DFT results

HSE06 on r2SCAN geometries gives an O atom (bonded to 1 Ga and 2 Zn at 1.78 to 2.31 Å) in amorphous oxide with a metal composition of In:Ga:Zn = 1:3:6 (non-defective cell, melt-quench realization 6) (remark: such values missed their lab check; a learned potential made the glass; the sign means little, as η is near 1) a NQCC C_Q for ¹⁷O of 4.52 MHz.